| crystal | symmetry | system | theory | remark | result |
|---|---|---|---|---|---|
| Ga2AlAs3 | P3m1 | (11-20) slab, 10.2 Å film | PBE+D3 | - | E_vac − E_VBM 5.05 eV |
| Ge2Al2Se5 | P-3m1 | two-dimensional (2D) nanosheet, 1 layer | rVV10 | - | electron affinity 5.26 eV |
| BaSrHf2O6 | Amm2 | - | GGA-PBEsol | - | electron band mass 0.49 m_0 |
| ordered RuP0.5As0.5 | Pmc21 | (010) slab, 6.5 Å film | GGA-PBEsol | doubtful: it includes the strain energy of another functional's geometry | surface energy per unit area 2.34 J m-2 |
| CdI2-type VTe2 | - | two-dimensional (2D) nanosheet, 3 layers | PBE+D3(BJ) | - | D(E) averaged from about 0.2 eV below to about 0.2 eV above EF 0.662 states/eV per atom; spin polarization P close to the Fermi level -4.24 %; maximum site-projected spin moment 0.708 μB |
| CoNi3Si8 | Pmmm | neutral boron in an interstitial position (B_i), 24-atom cell, from the pure elements | MACE-MPA-0 (machine-learned potential) | - | ΔEf 3.02 eV |
| ordered Ba0.25Sr0.75Cl2 | Pm-3m | - | DFT-LDA | - | heat of formation -2.93 eV/atom |
| InGaAlBSb4 | Cm | - | PET-MAD-S 1.6 (machine-learned potential) | - | heat of formation 0.06 eV/atom |
| GaBAs2 | P3m1 | Te substituting for As (next to 4 B), 25% Te | WC | doubtful | D(E) averaged from about 0.4 eV below to about 0.4 eV above EF 0.168 states/eV per atom |
| HfSnO4 | Cmmm | (100) slab, 10.1 Å film | DFT-LDA | - | E_vac − E_VBM 7.59 eV |
| Ti | Fm-3m | (111) surface, 14.2 Å film | GGA-PBE | - | D(E) averaged from about 0.2 eV below to about 0.2 eV above EF 1.890 states/eV per atom |
| GaAlO3 | R32 | neutral Al vacancy, 40-atom cell | GGA-PBE | - | mean radial shift ⟨Δr⟩ of the defect's first neighbours (negative if inward) 0.188 Å; maximum displacement of a host atom from its unrelaxed position 0.242 Å |